Simulation summary

bare (111) surface of cubic bixbyite In$_2$O$_3$, surface In atom (bonded to 5 O, and to Cl of the adsorbate; 1.0 Å below the adsorbate-free surface's top heavy atom; one of 2 alike) beside reacted TaCl5 (split into Cl4Ta (on In and O) and Cl (on In)), coverage 0.56 per nm² by r²SCAN+rVV10 (remark: other products may be lower) => shortest bond length In-O 2.09 Å, longest bond length In-O 2.29 Å, bond length In-Cl (to the adsorbate) 2.52 Å